DFT results

a free-standing (101) film of 6 cation layers cut from tetragonal (P42/nmc) Hf0.5Zr0.5O2, indexed on a 3.6 × 3.6 × 5.2 Å cell, Hf and Zr in alternate planes, bare, doped with 1 Mg for Hf and 1 O vacancy per 45 Å² cell, dopants in the outermost cation layer by LDA on r2SCAN+rVV10 geometries (remark: not checked against measurements; the doped film is only metastable) -> Mg doping energy relative to NaCl-structure MgO as reactant and monoclinic HfO₂ as product 0.193 eV per Mg, vacuum-level step change ΔΔE_vac (doped minus undoped, dopant side minus opposite side) -0.23 eV